Calculated properties

In2O2BrI (space group P4mm) by MACE-MPA-0+D3(BJ) (machine-learned potential) (remark: without LO-TO splitting) → maximum zone-center phonon frequency (no LO-TO splitting) 522 cm^-1